Calculated properties

HCOO adsorbed on Ir(111) precovered with 1.9 acac per nm², 1.61 nm² cell, acac: acetylacetonate
functional: rev-vdW-DF2
nearest-neighbour O_ads–Ir_surf distance: 2.12 Å
length of the longest O-C bond within the adsorbed species: 1.27 Å
r(C–H) within the adsorbate: 1.11 Å